{"formula": "Mg3GeSe4", "sg": "I4/mmm", "xc": "r²SCAN+rVV10", "volumetric mass density [g/cm^3]": 4.61, "E_hull (compound itself excluded from the hull) [meV per atom]": 40, "cohesive energy [eV atom⁻¹]": 3.67}
{"formula": "ZnCrF6", "sg": "R-3", "xc": "r²SCAN+U", "volumetric mass density [g/cm^3]": 4.02, "E_hull (compound itself excluded from the hull) [meV per atom]": -33}
{"formula": "Fe4Ni5Ge3", "sg": "Imm2", "xc": "DFT (r2SCAN)", "volumetric mass density [g/cm^3]": 8.70, "cohesive energy [eV atom⁻¹]": 4.61, "electronic density of states at the Fermi level N(EF) [per eV per atom]": 0.552}
{"formula": "HfRhAl", "sg": "Pnma", "xc": "DFT (r2SCAN)", "volumetric mass density [g/cm^3]": 10.14, "cohesive energy [eV atom⁻¹]": 6.04, "electronic density of states at the Fermi level N(EF) [per eV per atom]": 0.469}
{"formula": "PtSnSe", "sg": "R3", "xc": "DFT-PBE", "volumetric mass density [g/cm^3]": 10.12, "E_hull (compound itself excluded from the hull) [meV per atom]": -80, "cohesive energy [eV atom⁻¹]": 4.34}
{"formula": "Y2ScAlO6", "sg": "P2_1/c", "xc": "DFT-PBE", "volumetric mass density [g/cm^3]": 5.01, "E_hull (compound itself excluded from the hull) [meV per atom]": 44, "cohesive energy [eV atom⁻¹]": 6.87}
{"formula": "Na4Ni3F12", "sg": "R-3", "xc": "r²SCAN+U", "volumetric mass density [g/cm^3]": 3.65}
{"formula": "Ni5Si2B", "sg": "I4/mcm", "xc": "DFT (r2SCAN)", "volumetric mass density [g/cm^3]": 7.45, "E_hull (compound itself excluded from the hull) [meV per atom]": 19, "cohesive energy [eV atom⁻¹]": 5.29, "electronic density of states at the Fermi level N(EF) [per eV per atom]": 0.30}
{"formula": "KPd2Ge2", "sg": "I4/mmm", "xc": "DFT (r2SCAN)", "volumetric mass density [g/cm^3]": 6.42, "E_hull (compound itself excluded from the hull) [meV per atom]": 49, "cohesive energy [eV atom⁻¹]": 3.74, "electronic density of states at the Fermi level N(EF) [per eV per atom]": 0.43}
{"formula": "Mg2In2Se5", "sg": "C2", "xc": "DFT (r2SCAN)", "volumetric mass density [g/cm^3]": 4.36, "E_hull (compound itself excluded from the hull) [meV per atom]": 24, "cohesive energy [eV atom⁻¹]": 3.35}
{"formula": "Lu4IrAu3", "sg": "Pmm2", "case": "spin-paired calculation", "xc": "DFT (r2SCAN)", "volumetric mass density [g/cm^3]": 14.23, "cohesive energy [eV atom⁻¹]": 5.28, "electronic density of states at the Fermi level N(EF) [per eV per atom]": 0.466}
{"formula": "TiMnIrPt", "sg": "F-43m", "xc": "r²SCAN+rVV10", "volumetric mass density [g/cm^3]": 13.76, "cohesive energy [eV atom⁻¹]": 6.26, "electronic density of states at the Fermi level N(EF) [per eV per atom]": 0.761}